Q: What does PBEsol ΔSCF on r2SCAN+rVV10 geometries give for a surface Pt atom (bonded to H and 9 Pt; 1.1 Å below the adsorbate-free surface's top heavy atom) beside reacted pyridine (split into C5H4N (on O and Pt) and H (on Pt)) on Pt(111) with one fcc-bound O atom per four top-layer Pt atoms (2×2 periodicity) (coverage 0.94 per nm²) (remark: its lab check passed, but had no case like this; other products may be lower)?
A: The Pt 4f7/2 BE (vs. E_F, one-point calibration to experiment) is 71.54 eV and the Pt 4f7/2 binding energy shift relative to the substrate peak is 0.48 eV.